First-principles data

Formula  Symmetry  Method  Remark  Result  observed
KGdOF₂  Pnma  DFT (r2SCAN)  -  maximum on-site magnetic moment 6.81 μ_B; saturation magnetization 0.00 T; min(E_non-FM) − E_FM -1 meV per magnetic atom  -
Gd₂Th₂UO₁₀  C2/m  DFT (r2SCAN)  -  maximum on-site magnetic moment 6.87 μ_B; saturation magnetization 0.00 T; min(E_non-FM) − E_FM -1 meV per magnetic atom  -
Ba10La2Cu3O6N6  Immm  DFT (r2SCAN)  the magnetic order is undecided  maximum on-site magnetic moment 0.14 μ_B; saturation magnetization 0.02 T; absolute DOS spin polarization at E_F 95 %  -
Cu₅ZnGe₅O₁₄(CO₄)  P1  r2SCAN+U  -  maximum on-site magnetic moment 0.70 μ_B; saturation magnetization 0.00 T; min(E_non-FM) − E_FM -21.3 meV per magnetic atom  -
Ba3Cr4P4  I4/mmm  r2SCAN+rVV10  -  maximum on-site magnetic moment 2.89 μ_B; saturation magnetization 0.00 T; absolute DOS spin polarization at E_F 0.00 %; min(E_non-FM) − E_FM -203 meV per magnetic atom  -
CeSi₂ (cerium disilicide)  P6/mmm  DFT (r2SCAN)  -  maximum on-site magnetic moment 0.72 μ_B; saturation magnetization 0.00 T; absolute DOS spin polarization at E_F 0.00 %; min(E_non-FM) − E_FM -22 meV per magnetic atom  -
Ta₄Rh₉Pt₇  Pm  DFT (r2SCAN)  -  maximum on-site magnetic moment 0.29 μ_B; saturation magnetization 0.11 T; absolute DOS spin polarization at E_F 0.00 %; min(E_non-FM) − E_FM 4 meV per magnetic atom  -
FeOF (iron(III) oxyfluoride)  Pnma  r2SCAN+U  -  maximum on-site magnetic moment 3.86 μ_B; saturation magnetization 0.00 T; min(E_non-FM) − E_FM -216 meV per magnetic atom  FeOF (tetragonal, P42/mnm): ordered moment = 4.8 μB (for Fe, neutron diffraction)
FeCo₃B₄  Pm  DFT (r2SCAN)  the magnetic order is undecided  maximum on-site magnetic moment 1.67 μ_B; saturation magnetization 0.20 T; absolute DOS spin polarization at E_F 52 %; min(E_non-FM) − E_FM 1 meV per magnetic atom  -
CoO2  P-31m  r2SCAN+U+rVV10  the magnetic order is undecided  maximum on-site magnetic moment 2.79 μ_B; saturation magnetization 0.00 T  -
Ca₂PbBiMn₅AlO₁₆  Pm  r2SCAN+U+rVV10  the magnetic order is undecided  maximum on-site magnetic moment 2.63 μ_B; saturation magnetization 0.56 T; min(E_non-FM) − E_FM 0.0 meV per magnetic atom  -
BaSc₈C₄  P2₁/m  DFT (r2SCAN)  -  maximum on-site magnetic moment 0.12 μ_B; saturation magnetization 0.00 T; absolute DOS spin polarization at E_F 0.00 %  -
Ta₁₄Te₇Se₁₉  R3  r2SCAN+rVV10  -  maximum on-site magnetic moment 0.33 μ_B; saturation magnetization 0.00 T; absolute DOS spin polarization at E_F 13 %; min(E_non-FM) − E_FM -8.4 meV per magnetic atom  -
Mg₆Cr₂RhV₉O₂₄  C2/m  DFT (r2SCAN)  -  maximum on-site magnetic moment 2.36 μ_B; saturation magnetization 0.31 T; min(E_non-FM) − E_FM -24 meV per magnetic atom  -
FeMoO₄ (ferrous molybdate)  P-1  r2SCAN+U+rVV10  -  maximum on-site magnetic moment 3.44 μ_B; saturation magnetization 0.00 T; min(E_non-FM) − E_FM -1.1 meV per magnetic atom  -
Cr3Si2O8  Cmce  hybrid DFT (HSE06)  -  maximum on-site magnetic moment 3.10 μ_B; saturation magnetization 0.00 T; min(E_non-FM) − E_FM -112 meV per magnetic atom  -
Ni₂Pt  P2/m  DFT (r2SCAN)  -  maximum on-site magnetic moment 1.01 μ_B; saturation magnetization 0.65 T; absolute DOS spin polarization at E_F 57 %; min(E_non-FM) − E_FM 10 meV per magnetic atom  -
Ca₇Mn₁₆ZnAs₁₆  P3m1  DFT (r2SCAN)  -  maximum on-site magnetic moment 4.07 μ_B; saturation magnetization 0.00 T; min(E_non-FM) − E_FM -314 meV per magnetic atom  -
Mn11GaGe11BO36  P1  hybrid DFT (HSE06)  the magnetic order is undecided  maximum on-site magnetic moment 4.23 μ_B; saturation magnetization 0.08 T; min(E_non-FM) − E_FM -21 meV per magnetic atom  -
Tl₂VF₄  I4/mmm  r2SCAN+U  -  maximum on-site magnetic moment 2.25 μ_B; saturation magnetization 0.00 T; min(E_non-FM) − E_FM -19 meV per magnetic atom  -
Nb₈Co₇Ge₈  F-43m  DFT (r2SCAN)  the magnetic order is undecided  maximum on-site magnetic moment 0.14 μ_B; saturation magnetization 0.03 T; absolute DOS spin polarization at E_F 59 %  -
Y₃NiAlO₇  P6₃  r2SCAN+U  the magnetic order is undecided  maximum on-site magnetic moment 1.62 μ_B; saturation magnetization 0.16 T; min(E_non-FM) − E_FM 0.0 meV per magnetic atom  -
MnPt₅  Cmmm  DFT (r2SCAN)  -  maximum on-site magnetic moment 4.09 μ_B; saturation magnetization 0.67 T; absolute DOS spin polarization at E_F 23 %; min(E_non-FM) − E_FM 5 meV per magnetic atom  -
Rb₈Mo₃O₁₂(AsO₄)  P-1  r2SCAN+U  the magnetic order is undecided  maximum on-site magnetic moment 0.47 μ_B; saturation magnetization 0.02 T; min(E_non-FM) − E_FM 0.0 meV per magnetic atom  -